Computed values

formula  case  theory  remark  ΔW_sep per solute atom (Rice-Wang), as-cleaved solute site, negative for embrittlement [eV]  areal change in separation energy caused by the solute, with no solute rearrangement to other sites on the fracture surface [J/m²]
Zr-doped Σ13 (510)[001] symmetric tilt grain boundary in fcc Cu  one solute per 0.98 nm² of boundary area  r2SCAN meta-GGA  only its sign was checked against measurements  1.38  0.23